Calculated properties

| Formula | Space group | System | Functional | Remark | Surface energy σ [J m⁻²] |
|---|---|---|---|---|---|
| BeGaAsTe | Pna21 | (110) surface | r2SCAN+rVV10 | - | 0.55 |
| Zn3CoS4 | P-43m | (331) surface | r2SCAN | may be polar | 0.78 |
| rhombohedral SnGeTe2 | #160 | (12-32) facet | r2SCAN | - | 0.26 |
| orthorhombic ReRuB | #65 | (201) facet | r2SCAN | perhaps lowered by a distortion | 0.98 |
| Bi3Fe2GaO9 | Cc | (11-1) surface | r2SCAN+U | - | 0.73 |
| tetragonal Nb7Bi | #129 | (001) facet | r2SCAN | - | 0.13 |
| orthorhombic K5Te | #59 | (011) facet | r2SCAN | - | 0.11 |
| orthorhombic TbReCo | #63 | (112) facet | r2SCAN | - | 1.94 |
| trigonal CuPdTe2 | #164 | (02-21) facet | PBEsol | - | 0.53 |
| Pb3Sb4O9 | R3 | (3-1-21) surface | r2SCAN | - | 0.23 |
| cubic MgGaF3 | #221 | (211) facet | r2SCAN | perhaps lowered by a distortion | 0.37 |
| orthorhombic NaCuSi | #62 | (011) facet | r2SCAN | - | 0.68 |
| triclinic Cu4B4TeSe7 | #1 | (001) facet | r2SCAN | - | 0.28 |
| V3N | Cmc21 | (111) surface | r2SCAN | - | 2.29 |
| BaPd5 | P6/mmm | (21-32) surface | r2SCAN | - | 1.31 |
| cubic In3Br4 | #221 | (210) facet | r2SCAN+rVV10 | - | 0.13 |